{"compound": "monoclinic HfO2", "space_group": "P21/c", "system": "Sr on Hf's site next to W on Hf's site", "method": "HSE06", "remark": "another spin is within 0.1 eV", "magnetic moment (q = -3) [Bohr magnetons]": 3}
{"compound": "wurtzite aluminium nitride", "system": "(C_N + B_Al) complex", "method": "HSE06", "magnetic moment (q = +2) [Bohr magnetons]": 1, "magnetic moment (q = 0) [Bohr magnetons]": 1, "magnetic moment (q = -1) [Bohr magnetons]": 0}
{"compound": "bixbyite diindium trioxide", "space_group": "Ia3̄", "system": "(Hf_In + Ga_In) complex", "method": "HSE06", "magnetic moment (q = +1) [Bohr magnetons]": 0}
{"compound": "wurtzite GaN", "space_group": "P63mc", "system": "C on N's site next to Zn on Ga's site", "method": "HSE06", "magnetic moment (q = +4) [Bohr magnetons]": 0, "magnetic moment (q = -1) [Bohr magnetons]": 1, "magnetic moment (q = -2) [Bohr magnetons]": 0}
{"compound": "hexagonal La2O3", "space_group": "P-3m1", "system": "Y on La's site", "method": "HSE06", "magnetic moment (q = +1) [Bohr magnetons]": 1, "magnetic moment (q = 0) [Bohr magnetons]": 0}
{"compound": "zincblende aluminium arsenide", "space_group": "F4̄3m", "system": "(V_Al + O_As) complex", "method": "HSE06", "remark": "another spin is within 0.1 eV", "magnetic moment (q = 0) [Bohr magnetons]": 2}
{"compound": "C", "space_group": "Fd-3m", "system": "S on C's site next to interstitial C", "method": "HSE06", "remark": "the host may rearrange around S_C–C_i(-1)", "magnetic moment (q = -1) [Bohr magnetons]": 1}
{"compound": "α-aluminum(III) oxide", "system": "(V_Al + Y_Al) complex", "method": "HSE06", "remark": "Y_Al–v_Al can rearrange into a lower defect", "magnetic moment (q = 0) [Bohr magnetons]": 1, "magnetic moment (q = -1) [Bohr magnetons]": 0, "magnetic moment (q = -3) [Bohr magnetons]": 0}